Simulation summary

[transition-state theory on r²SCAN+rVV10] clean TiN (100) facet, MoF6 adsorbed on a full inhibitor layer of pyridine (bound by pyridine → C5H4N* + ½ H2; 4.5 per nm²), less one molecule per cell,, 1.78 nm² cell (remark: not checked against measurements; it binds more strongly between the inhibitors; its electronic state is in doubt; the adsorbed precursor is ionized, so this holds only at about one per cell; with estimated vibrations): log₁₀ of the Arrhenius prefactor for desorption of the intact molecule, in s⁻¹, at 400 °C = 15.3
[DFT (r2SCAN)] CuAu-I ordered GaInAs2, interstitial zirconium (Zr_{i}) diffusion, an ordered alloy, path: the lowest for long-range travel within one plane, charge +2 (remark: not checked against measurements): minimum eigenvalue of ΔP_ij = P_ij(saddle) − ⟨P_ij(ground state)⟩, averaged over orientations, P being the elastic dipole tensor (positive for expansion) = -6.0 eV, second-largest eigenvalue of the migration dipole tensor P_sad − ⟨P_gs⟩, ground state averaged over its orientations, positive sign for dilation = -3.2 eV, max. principal value of the migration dipole tensor, transition state minus orientational average of the ground state (> 0 for expansion) = -0.2 eV
[RPBE//rev-vdW-DF2] the reaction cyclo[C(CO)CHCHCHCH]* → cyclo[C(C)CHCHCHCH]* + O* on Rh(211): E_TS − E_IS, with the adsorbed reactant as initial state = 1.20 eV, transition-state level on the energy profile, with the gas-phase reactant as zero = -0.82 eV
[r²SCAN + Boltzmann transport with a constant mean free path] GaMg (I4_1/a), r2SCAN structure (remark: this method missed its lab check): normal Hall coefficient at 295 K (low field along a, negative for n-type conduction) = 1.50 ×10⁻¹⁰ m³/C, 295 K low-field ordinary Hall coefficient (B along c, electrons negative, holes positive) = 3.00 ×10⁻¹⁰ m³/C, orientationally averaged weak-field ordinary Hall coefficient at 295 K = 2.00 ×10⁻¹⁰ m³/C
[LAK ΔSCF on r²SCAN geometries] non-crystalline In–Ga–Zn oxide with [In]:[Ga]:[Zn] = 5:1:3, O atom (of a hydroxyl; neighbours Ga at 1.96 Å (which has 4 O), In at 2.27 Å (6 O), In at 2.30 Å (6 O); H at 1.001 Å; 1.0 Å from the defect) at interstitial H (charge +1; as a hydroxyl; nearest metals Zn at 2.4 Å, In at 2.6 Å, Ga at 2.6 Å, In at 2.8 Å and In at 3.1 Å) (remark: a learned potential made the glass; without the cell's charged background, about 0.2 eV higher per unit of positive charge): O 1s core-level binding energy shift relative to the O average in the defect-free film = 1.81 eV
[HISS] interstitial F in amorphous In-Ga-Zn oxide (In:Ga:Zn = 1:1:2), at a site where it rests at charge -1 as a fluoride ion, with F bonded to Zn at 2.00 Å, Zn at 2.39 Å, In at 2.49 Å, Fermi level at the conduction band minimum, against ½F2 (remark: a learned potential made the glass; not checked against measurements; one site in one model): E_f (q = -1) = -3.60 eV
[r²SCAN ΔSCF on r²SCAN+rVV10 geometries] α-cristobalite SiO2(101) with 4.9 single silanols per nm², C atom (in C8H18MoN2; bonded to N and 3 C; one of 2 alike) of the adsorbed product of the step O-Mo(NtBu)2(NMe2)* + H → O-Mo(NtBu)2* + HNMe2 (earlier: Mo(NtBu)2(NMe2)2 binds at O-H and loses NMe2 as HNMe2), coverage 0.61 per nm² (remark: its lab check passed, but had no case like this; the product may have lower forms): C 1s BE (vs. E_vac of the adsorbate-free surface, one-point calibration to experiment) = 291.13 eV
[DFT (r2SCAN)] non-crystalline In–Ga–Zn oxide with [In]:[Ga]:[Zn] = 3:1:2, O atom (bonded to 2 In and 1 Ga; 3.60 Å from the defect) at interstitial H (charge +1; as a hydroxyl; nearest metals Ga at 2.4 Å, In at 2.6 Å, In at 2.6 Å, Zn at 2.7 Å and In at 2.8 Å) (remark: not checked against measurements; a learned potential made the glass; without the cell's charged background, about 0.2 eV higher per unit of positive charge; with the core hole its sign may differ): initial-state O 1s core-level shift (CLS) from the mean O binding energy in the defect-free film = 0.32 eV, initial-state O 1s core-level binding energy shift relative to the same atom in the defect-free structure = 0.04 eV
[DFT (LDA)] Zr-doped rutile TiO2 (1 Zr replacing Ti in 8 formula units), (110) film at -2% biaxial strain, space group Imm2, the ideal rutile cell's axes a ≤ b, single domain at 0 K and fixed strain (remark: the same calculation in r2SCAN+rVV10 missed its lab check; for one orientation of the dopants; the cell is polar, so this may be a frozen ferroelectric's response; undoped rutile TiO2 comes out much too soft): smallest principal static dielectric constant ε_s,min = 71.3, intermediate principal value of the static permittivity tensor = 90.2, largest principal component of the total (electronic + ionic) static dielectric tensor = 113
[DFT (r2SCAN)] amorphous Ga-Zn mixed oxide with a molar Ga-to-Zn ratio of 1:1, O atom (bonded to 1 Ga and 2 Zn; 2.52 Å from the defect) at an O vacancy holding two H (charge +2; as one H on metal and a hydroxyl; the missing O was bonded to 2 Ga and 1 Zn; nearest metals Ga at 1.7 Å, Ga at 2.1 Å, Zn at 2.2 Å, Zn at 3.3 Å and Zn at 3.5 Å) (remark: such values missed their lab check; a learned potential made the glass): ¹⁷O NMR quadrupolar coupling parameter C_Q = 4.62 MHz, asymmetry parameter of the nuclear quadrupole interaction = 0.68
[ωB97M-V//ωB97X-D3(BJ)] dissociative electron attachment to gas-phase CH2FCH2F giving CH2FCHF⁻ (a weakly bound complex of fragments) + H, parent molecule: 1,2-difluoroethane (remark: not checked against measurements): 0 K thermochemical threshold energy = 2.08 eV
[HSE06 on r²SCAN geometries] non-crystalline In–Ga–Zn oxide with [In]:[Ga]:[Zn] = 3:1:1, O atom (bonded to 3 In and 1 Zn at 2.04 to 2.28 Å), defect-free, quenched sample 4 (remark: such values missed their lab check; a learned potential made the glass): ¹⁷O NMR quadrupolar coupling parameter C_Q = 2.68 MHz
[DFT (r2SCAN)] Mo_Ni at the Σ3 (112)[1-10] STGB in CsCl-type NiAl, one solute atom per 0.80 nm² (remark: not checked against measurements): Rice-Wang change in cleavage work per impurity atom (negative when embrittling), impurity left in place on cleavage = 0.47 eV, solute-induced change in work of separation, without solute migration to a more stable surface site = 0.09 J/m^2, ΔE_seg,surf vs substitutional site in bulk NiAl, as-cleaved solute position, negative if bound = 0.03 eV
[rev-vdW-DF2] W_Mo defect 1.2 Å beneath the Si-terminated hexagonal MoSi2(10-11) surface: perpendicular height of tungsten measured from the outermost atoms of the clean surface = -1.20 angstrom, distance of W from the ideal lattice position = 0.00 angstrom, nearest-neighbor W–Si distance = 2.49 angstrom, AIM atomic charge q_W = 0.13 e, Δr_max (host atoms) = 0.02 angstrom
[TASK on r²SCAN geometries] SiC (P6_3mc), SSSF (3,1) on (0001), 4H polytype, Zhdanov numbers counted towards the Si face, under 3% compressive strain along the plane's normal, counting the work against that constant stress, repeated every 49 Å (remark: not checked against measurements; a shift away from the gap comes only from the repetition): calculated band-gap shrinkage = 0.354 eV, ΔE_VBM (E_VBM minus that of the perfect crystal) = -0.009 eV, E_CBM − E_CBM(perfect crystal) = -0.363 eV
[ωB97X-D3(BJ)] reactant complex for gas-phase abstraction from HfI4 by atomic hydrogen to give HfI3 and HI, doublet: interatomic distance R(Hf-I) for the bond cleaved during the reaction = 2.73 angstrom, bond order (Mayer) of the Hf–I bond broken on going from reactants to products = 0.93, H-I internuclear distance for the bond formed in going from reactants to products = 2.16 angstrom, Mayer bond order of the H–I bond formed in the reaction = 0.31
[r²SCAN on r²SCAN+rVV10 geometries] hydroxylated monoclinic ZrO2(-111) surface (4.5 bridging OH/nm²), C atom (bonded to 3 H and C; one of 2 alike) of intact adsorbed iPrOH, coverage 0.75 per nm² (remark: a bond of the surface opens): ground-state QTAIM charge of C = 0.15 e, net Bader charge of the core-ionized carbon atom, core-hole charge included = -1.08 e, ΔN_Bader of the adsorbate (core-hole state minus ground state, overestimates charge transfer) = 0.11
[r²SCAN on HSE06 geometries] sinoite (Si2N2O), pair made of an oxygen-on-nitrogen antisite and the hydrogen interstitial, charge -1, spin 1/2, about C1 symmetry, nucleus: O with 2 Si at 1.66 to 1.76 Å, 1.76 Å from the atom with the most spin (remark: this charge is never the stable one): ¹⁷O quadrupole coupling constant = 3.34 MHz, N↑ − N↓ in the atom's Voronoi cell = 0.192 electrons
[r²SCAN+rVV10] bare Pt(111), reaction Hf(MeCp)2Me2 → Hf(MeCp)2Me* + Me* (Hf(MeCp)2Me2 = dimethylbis(methylcyclopentadienyl)hafnium), 1.07 nm² cell (remark: not checked against measurements; its electronic state is in doubt): reaction energy with the products still adsorbed, referenced to the separated reactants = -3.32 eV
[DFT (r2SCAN)] non-crystalline In–Ga–Zn oxide with [In]:[Ga]:[Zn] = 4:2:3, O atom (bonded to 3 In and 1 Ga at 1.82 to 2.35 Å), defect-free, quenched sample 1 (remark: such values missed their lab check; a learned potential made the glass): ¹⁷O NMR quadrupolar coupling parameter C_Q = -2.70 MHz, asymmetry parameter of the nuclear quadrupole interaction = 0.41
[r²SCAN-D4//ωB97X-D3(BJ)] gaseous GaH2Et, name: ethyldihydridogallium (remark: not checked against measurements): AIE = 8.55 eV, electron affinity (adiabatic) = 0.29 eV, anion vertical detachment energy = 0.92 eV
[transition-state theory on rev-vdW-DF2//r²SCAN+rVV10] bare W(110), reaction HfCl4 → HfCl3* + Cl* at a full inhibitor layer of tris(dimethylamino)(methyl)silane (bound by SiMe(NMe2)3 → SiC5H15N2* + C2H6N*; 1.3 per nm²), less one molecule per cell,, 1.48 nm² cell, gas at 10 Pa (remark: not checked against measurements; with estimated vibrations): log10 of the forward rate constant from the adsorbed state (s⁻¹) at 250 °C = 9.4
[DD-PBE0 on r²SCAN geometries] extra K atom in porous OSG (SiCOH) with CH3:Si = 2:3, charge +1, mean over cells (remark: not checked against measurements; the glass is a bond-switching model): barrier to diffuse 10 Å from its lowest-energy site = 0.44 eV
[r²SCAN+rVV10] tetragonal (P42/nmc) phase of ZrO2 doped with Li on 6.25% of cation sites, with 4.69% of the O sites vacant for charge compensation, stress-free, one quasi-random Zr30Li2O61 cell (remark: this method missed its lab check; linear only in small fields): average clamped static dielectric constant = 37.4, lowest principal low-frequency permittivity at constant strain, electronic plus ionic = 23.6, intermediate principal low-frequency dielectric constant at constant strain, ionic plus electronic = 32.7, ε_max^S (static, largest principal value) = 55.9